[r2SCAN on HSE06 geometries] alpha-Al2O3, (C_O–Y_Al) defect complex, charge +3, spin 1/2, about C1 symmetry, nucleus: Al with 5 O at 1.83 to 1.99 Å and 1 C at 2.19 Å, 2.19 Å from the atom with the most spin: ²⁷Al nuclear quadrupole coupling constant (NQCC) = 5.25 MHz, ∫(ρ↑ − ρ↓) dV over the atom's Voronoi cell = 0.019 electrons
[PBEsol on HSE06 geometries] wurtzite AlN (P63mc), Ga on Al's site next to Hf on Al's site, charge 0, spin 1/2, about C1 symmetry, nucleus: Al with 4 N at 1.90 to 1.92 Å, 2.98 Å from the atom with the most spin: ²⁷Al nuclear quadrupole coupling constant (NQCC) = -1.80 MHz, ∫(ρ↑ − ρ↓) dV over the atom's Voronoi cell = 0.106 electrons